DFT results

When C diffusion along the (10-11)[1-210] symmetric tilt grain boundary in hcp Ru is calculated with PBEsol (remark: the same calculation in r2SCAN missed its lab check), the interstitial C migration energy along [12̄10] is 1.11 eV and the interstitial C migration energy along [101̄2̄] is 1.99 eV.